First-principles data

compound	system	functional	remark	result
clean (110) facet of Mo	inhibitor layer of bis(dimethylamino)dimethylsilane (bound by SiMe2(NMe2)2 → SiC6H17N2* + ½ H2), supercell area of 1.54 nm²	r²SCAN+rVV10	this method missed its lab check on layers' densities and losses	reaction energy per added molecule (from 0 to 0.7 per nm²) -2.08 eV; reaction energy per added molecule (from 0.7 to 1.3 per nm²) -1.49 eV
methylated amorphous SiO₂ with 2.8 Si-CH₃/nm² and 1.4 OH/nm² (model of SiOCH)	inhibitor layer of chlorotrimethylsilane (bound by SiMe3Cl + H* → SiC3H9* + HCl), supercell area of 1.45 nm²	rev-vdW-DF2//r²SCAN+rVV10	r2SCAN+rVV10 missed its lab check on layers' densities and losses; another form might fill its gaps; one patch of a glass that a learned potential made; the slab may have a lower form; this layer may not form	reaction energy per added molecule (from 0 to 0.7 per nm²) -0.29 eV; reaction energy per added molecule (from 0.7 to 1.4 per nm²) 0.97 eV
clean (0001) facet of Ru	inhibitor layer of (3-aminopropyl)triethoxysilane (bound by APTES → SiC9H22NO3* + ½ H2), supercell area of 1.57 nm²	RPBE//r²SCAN+rVV10	r2SCAN+rVV10 missed its lab check on layers' densities and losses	reaction energy per added molecule (from 0 to 0.6 per nm²) 0.49 eV; reaction energy per added molecule (from 0.6 to 1.3 per nm²) 1.65 eV; reaction energy per added molecule (from 1.3 to 1.9 per nm²) 2.52 eV
clean (111) facet of Cu	inhibitor layer of (dimethylamino)trimethylsilane (bound by SiMe3(NMe2) → SiC5H14N* + ½ H2), supercell area of 1.48 nm²	r²SCAN+rVV10	this method missed its lab check on layers' densities and losses; the full layer is unfavourable at 200 °C and 100 Pa; the full layer's count is a toss-up; this layer may not form	reaction energy per added molecule (from 2 to 2.7 per nm²) 0.41 eV; reaction energy per added molecule (from 2.7 to 3.4 per nm²) 1.70 eV
bare α-Al2O3(0001)	ordered monolayer of the sulfonic acid C6H6O3S (R-SO3H → RSO3* + H*, R = phenyl, H* on a surface anion)	rev-vdW-DF2	not checked against measurements; a small difference, which magnifies errors; at one density or more, includes a rearrangement of the surface	reaction energy per added molecule (on going from 3.41 to 5.11 per nm², negative if favourable) -2.0 eV
clean (100) facet of TiN	ordered monolayer of the phosphonic acid C10H6F17O3P (R-PO(OH)2 → RPO3H* + ½ H2, R = 1H,1H,2H,2H-perfluorodecyl)	BEEF-vdW on rev-vdW-DF2 geometries	not checked against measurements; a small difference, which magnifies errors	reaction energy per added molecule (on going from 2.80 to 3.20 per nm², negative if favourable) -4.6 eV; reaction energy per added molecule (on going from 3.20 to 3.74 per nm², negative if favourable) -2.5 eV
amorphous HfO₂ with 6.7 OH per 100 Å² of surface	inhibitor layer of hexanethiol (bound by HexSH + OH* → C6H13S* + H2O), supercell area of 1.19 nm²	rev-vdW-DF2//r²SCAN+rVV10	r2SCAN+rVV10 missed its lab check on layers' densities and losses; one patch of a glass that a learned potential made; the full layer is unfavourable at 200 °C and 100 Pa	reaction energy per added molecule (from 3.3 to 4.2 per nm²) 0.09 eV; reaction energy per added molecule (from 4.2 to 5 per nm²) 0.58 eV
clean Au(111) single-crystal surface	ordered monolayer of the carboxylic acid C19H38O2 (R-COOH → RCOO* + ½ H2, R = octadecyl)	BEEF-vdW on rev-vdW-DF2 geometries	not checked against measurements; without the herringbone reconstruction; a small difference, which magnifies errors	reaction energy per added molecule (on going from 3.92 to 4.58 per nm², negative if favourable) -2.5 eV; reaction energy per added molecule (on going from 4.58 to 5.49 per nm², negative if favourable) 1.8 eV